Computed values

Within DFT (PBE), tetragonal Zr2Ag (space group I4/mmm) (remark: doubtful: it includes the strain energy of another functional's geometry) is found to have a heat of formation of -0.11 eV atom⁻¹.

SnMgO2 (space group Cm) was studied in rev-vdW-DF2, where its heat of formation equals -2.02 eV atom⁻¹.

Within MACE-MPA-0 (machine-learned potential), Pd3Ni5Si8 (space group Pm) is found to have a heat of formation of -0.50 eV atom⁻¹.

Within DFT (PBEsol), trigonal Ni4Cu5Sn3 (space group P3m1) is found to have a heat of formation of -0.08 eV atom⁻¹.